compound  space group  functional  result
MnSnS4  P2/m  DFT-HSE06  calculated band gap 0.8 eV
TaNb<sub>6</sub>Ru  I4/mmm, No. 139  DFT-r2SCAN  density of states at the Fermi level 0.80 per eV per atom
ZrCu<sub>3</sub>  Pmmn, No. 59  DFT-r2SCAN  formation energy -0.1 eV per atom
TiCrP  P-62m  DFT-r2SCAN  ε″ (interband, 3 eV) 23; ε″ (interband, 5 eV) 6.7